DFT results

compound, symmetry, system, method, theoretical direct band gap [eV]
ordered In0.25Ga0.75Se0.5S0.5, P3m1, "uniaxial [1-100] strain of +3%, laterally clamped", PBE+D3(BJ), 0.686
zinc-blende Si0.5Sn0.5, -, -, PBE0, 2.008